amorphous InGaZnO4 with a low mass density of 5.24 g cm⁻³, O atom (neighbours Zn at 1.93 Å (which has 4 O), In at 2.10 Å (6 O), Zn at 2.11 Å (5 O), In at 2.16 Å (5 O)), quenched, defect-free, sample ID 2, 1 eV broadening applied, energy calibrant: measured ZnO peak | LAK with a full core hole on r²SCAN geometries (remark: such values missed their lab check; a learned potential made the glass) | oxygen K-edge XAS onset (0.25 Mb cross-section threshold) 531.85 eV | intensity-weighted mean energy of the O K-edge absorption (528–548 eV) 538.42 eV | E_peak (O K-edge XAS, peak 1 of 2) 533.9 eV | absorption peak position E_peak at the O K edge (peak 2 of 2) 537.4 eV